Simulation summary

CaS2Sn (space group P4/nmm, tetragonal), initial space group P21/m / HSE06 / cell volume per atom: 24.1 Å³ per atom
In2Al5GaTe4S4 (space group Cm), +2.4% biaxial strain in the (100) plane / PET-OMAD-S+D3(BJ) (machine-learned potential) / cell volume per atom: 25.4 Å³ per atom